Computed values

At the r2SCAN+rVV10 level, ZrO2 with the monoclinic P21/c structure, La acceptors on 6.25% of the cation sublattice, O-site vacancies (1.56%) providing charge compensation (on a (111) polar-phase template at +2% epitaxial strain, in its own energetically favored orientation, one Zr30La2O63 quasirandom configuration) shows an average bond length of La of 2.375 Å.